Computed values

InGaAs2(001) (P-4m2) [zincblende (100)]/cadmium selenide (100) (F-43m) heterojunction, coincidence cell 4; r²SCAN+rVV10 (remark: not checked against measurements); valence band discontinuity ΔE_v (positive if higher in the film): 0.55 eV; conduction band discontinuity ΔE_c (positive if higher in the film): -0.13 eV
tellurium(10-10) (P3121)/lead(II) oxide (100) (Pbcm) heterojunction; r²SCAN+rVV10 with HSE06 band edges; valence band discontinuity ΔE_v (positive if higher in the film): 0.89 eV; conduction band discontinuity ΔE_c (positive if higher in the film): -1.60 eV
P42/nmc HfO2(100) on Imma Zn2SnO4(100) [spinel (110)]; r²SCAN+rVV10 with HSE06 band edges; valence band discontinuity ΔE_v (positive if higher in the film): -0.86 eV; conduction band discontinuity ΔE_c (positive if higher in the film): 2.63 eV
Cmc21 SrBi2Ta2O9(110) on P-3m1 Ba3MgNb2O9(10-12); r²SCAN+rVV10 with HSE06 band edges; valence band discontinuity ΔE_v (positive if higher in the film): -0.18 eV; conduction band discontinuity ΔE_c (positive if higher in the film): -0.71 eV